Calculated properties

1. RuZr6N4 in Cmcm: DFT (r2SCAN) zirconium 4d occupation number per atom 2.6, mean energy of the filled zirconium 4d states measured from the Fermi level -3.17 eV, ruthenium 4d occupation number per atom 7.3, mean energy of the filled ruthenium 4d states measured from the Fermi level -2.58 eV, nitrogen 2p occupation number per atom 4.1, mean energy of the filled nitrogen 2p states measured from the Fermi level -5.10 eV
2. CaZrO3 in R-3c: DFT (r2SCAN) Bader partial charge averaged over Ca sites 1.61 e, Bader partial charge averaged over Zr sites 2.66 e, Bader partial charge averaged over O sites -1.42 e